Computed values

GAM run on ZnPtCoTi (F-43m, No. 216), constrained to the TiCoNiZn lattice finished: incompressibility = 246 GPa